DFT results

crystal	system	method	remark	result
initially bare AlN(10-10), after adsorbing 3.2 HF per nm²	0.93 nm² cell	r2SCAN+rVV10	from a provisional projection	mean F-Al ICOHP for added F bonded to 1 Al -7.64 eV; mean ICOBI per F–Al bond, added F with 1 Al neighbours 0.62
hydroxylated α-Al2O3(0001) at 15.3 bridging OH per 100 Å², after replacing 0.7 OH per 100 Å² by F	simulation cell with a 1.37 nm² cross-section parallel to the surface	r2SCAN+rVV10	from a provisional projection	mean F-Al ICOHP for added F bonded to 2 Al -4.87 eV; mean ICOBI per F–Al bond, added F with 2 Al neighbours 0.34